DFT results

Fe2 Ni1 Pt1(100) surface (space group I4̄m2), d_slab = 5.5 Å by HSEsol (remark: doubtful) -> workfunction 4.4 eV
MgNiSi (space group P4/nmm), (100) surface, 9.6 Å film by r2SCAN+rVV10 -> N(E) within ~0.2 eV of E_F 0.549 states/eV per atom
Cu1 Sc3(010) surface (space group Pnma), d_slab = 4.3 Å by r2SCAN+D3(BJ)-ATM -> γ_surf 1.7 J m-2
IrPdSi2 (space group Pmc21), (010) surface, 6.1 Å film by DFT-r2SCAN -> γ_surf 2.0 J m-2